First-principles data

HSE12s run on Sr3CaFe4O12 (space group P4/mmm), neutral O monovacancy (site 2 of 3), 40-atom cell finished: largest atomic spin magnetic moment = 4.037 μ_B